DFT results

* (001)-oriented SrZnGa2 surface (space group Cmcm), film 6.7 angstroms in thickness: PBEsol surface formation energy 0.65 J m⁻²
* Ra2Sn (space group Fm-3m), (311) surface, 10.2 Å film: r2SCAN+SOC surface formation energy 0.55 J m⁻²
* (010)-oriented Nb5Te surface (space group Cmmm), film 20.6 angstroms in thickness: r2SCAN+SOC (remark: doubtful: it includes the strain energy of another functional's geometry) surface formation energy 2.88 J m⁻²
* (010)-oriented ordered AlP0.8Sb0.2 surface (space group Cm), film 5.9 angstroms in thickness: r2SCAN surface formation energy 0.95 J m⁻²
* (001)-oriented Mg4CuGa surface (space group C2/c), film 4.8 angstroms in thickness: LDA (remark: doubtful: it includes the strain energy of another functional's geometry) surface formation energy 1.11 J m⁻²
* (11-20)-oriented CsTbS2 surface (space group R-3m), film 8.1 angstroms in thickness: PBEsol surface formation energy 0.57 J m⁻²
* (110)-oriented BaSrPt surface (space group F-43m), film 10.5 angstroms in thickness: SevenNet-l3i5+D3(BJ) (machine-learned potential) surface formation energy 0.42 J m⁻²
* (010)-oriented CoNiSi2 surface (space group Pmc21), film 11.5 angstroms in thickness: r2SCAN surface formation energy 3.24 J m⁻²